Simulation summary

We ran the RPA on a reaction (on r²SCAN's orbitals, with some energies from r²SCAN) on LaMnRhSi2 (lanthanum manganese rhodium silicide) (I-4m2, No. 119) (remark: with the correction of another form of a product) and found that its energy to give off solid Mn by the RPA is 0.40 eV per Mn atom.